Calculated properties

Q: What does r2SCAN+rVV10 give for ruthenium-site zinc in Heusler NbRu₂Al (substituted fraction x = 1/16)?
A: The substitution energy is 1.83 eV.